First-principles data

Formula; Space group; Theory; Remark; Excess enthalpy over a mechanical mixture of Pnma IrGe and Pnma IrPb [meV per atom]
Ir₄Pb₃Ge; Pmm2, #25; PBEsol; doubtful: the cell and its end members may not have kept one structure; 56.33